Within DFT (r2SCAN), Ru substituting for Fe in FeSi2 (space group P4/mmm) (1 in 8) is found to have a DOS near E$_{F}$ (about ±0.4 eV) of 0.387 states/eV per atom.

Tellurium substituting for arsenic (Te$_{As}$) in Rb$_{2}$SnAs$_{2}$ (space group Ibam, no. 72) (1 out of 12) was studied in DFT (r2SCAN), where its net spin magnetization integrated over the cell equals 1 Bohr magnetons and its largest local spin magnetic moment μ$_{spin}$ equals 0.135 Bohr magnetons.

Within hybrid DFT (HSE06), V$_{2}$SnO$_{6}$(11-20) surface (space group P-31m, no. 162) (7.3 Å thin film) (remark: doubtful: this k-mesh is coarse for a metal) is found to have an electron affinity (EA) of 5.01 eV.

Silver substituting for magnesium (Ag$_{Mg}$) in SrMgAl$_{4}$ (space group P-3m1, no. 164) (1 out of 9) was studied in DFT (r2SCAN) (remark: doubtful), where its DOS near E$_{F}$ (about ±0.4 eV) equals 0.466 states/eV per atom.

Within rVV10, GeFCl (space group P1, no. 1) is found to have a calculated largest gap near E$_{F}$ of 3.932 eV and a calculated HOMO-LUMO gap of 3.932 eV.

Within r2SCAN+D3(BJ), a neutral magnesium antisite on the calcium site (Mg$_{Ca}$) (site 2 of 3) in Ca$_{5}$Mg (space group P-6m2, no. 187) (Mg-rich environment, 24 atoms per supercell) is found to have an energy of formation of -0.05 eV.

Within DFT (r2SCAN), Rb$_{2}$OsO$_{4}$ (space group I-42m, no. 121) is found to have a polycrystalline shear modulus in the Voigt-Reuss-Hill approximation of 3.20 GPa, an E$_{Hill}$ of 9.00 GPa, an elastic constant C$_{11}$ of 29.86 GPa, an elastic constant C$_{12}$ of 13.09 GPa, an elastic constant C$_{13}$ of 11.53 GPa and an elastic constant C$_{33}$ of 19.08 GPa.

Within DFT (r2SCAN), gallium substituting for zinc (Ga$_{Zn}$) in Sc$_{3}$ZnAl$_{2}$ (space group P4/mmm, no. 123) (1 out of 4) is found to have an a-axis length of 3.325 Å, a c lattice constant of 10.29 Å, a mean dopant–neighbour distance over the 8 closest atoms of 2.876 Å and an atomic volume change ΔΩ/Ω$_{0}$ of -0.042 %.

RbSrSb(1 0 0) surface (space group P4/nmm, no. 129) (8.4 Å thin film) was studied in rSCAN, where its IP equals 3.41 eV.

Within DD-RSH-CAM, a neutral H interstitial in zinc-blende BePo (space group F-43m) (32-atom cell) is found to have a calculated largest gap near E$_{F}$ of 1.511 eV, a calculated HOMO-LUMO gap of 1.511 eV, a net spin magnetization integrated over the cell of 1 Bohr magnetons and a largest local spin magnetic moment μ$_{spin}$ of 0.579 Bohr magnetons.

Rh14CuAl (space group P4/mmm) was studied in AM05, where its DOS near E$_{F}$ (about ±0.4 eV) equals 1.321 states/eV per atom.

A (100) surface slab of CuFeSb (roughly 8 Å in thickness, outermost Cu sites occupied by Mn) was studied in DFT (r2SCAN), where its E$_{vac}$ − E$_{F}$ equals 4.12 eV.

The (11-20) surface of BaVF6 (space group R-3m) (11.1 Å film) was studied in DFT (r2SCAN), where its IP equals 6.26 eV.

Antimony substituting for phosphorus (Sb$_{P}$) (site 1 of 7) in Ga$_{7}$AlP$_{7}$As (space group Cm, no. 8) (1 out of 14) was studied in MS-PBEl (remark: doubtful: it includes the strain energy of another functional's geometry), where its substitution energy equals 1.13 eV.

SnHgPb2Te2Se2 (space group P2/m) was studied in PET-MAD-S 1.6 (machine-learned potential), where its polycrystalline shear modulus in the Voigt-Reuss-Hill approximation equals 17.97 GPa, its E$_{Hill}$ equals 47.39 GPa, its maximum zone-centre vibrational frequency of the computational cell equals 123.2 1/cm, its Poisson's ratio (Hill) equals 0.319, its isotropic aggregate V$_{P}$ equals 2.935 km/s and its transverse elastic wave velocity in the polycrystal equals 1.514 km/s.

Within DFT (LDA), sodium substituting for strontium (Na$_{Sr}$) in α-strontium metatantalate (1 out of 4) is found to have a net spin magnetization integrated over the cell of 0.974 Bohr magnetons and a largest local spin magnetic moment μ$_{spin}$ of 0.123 Bohr magnetons.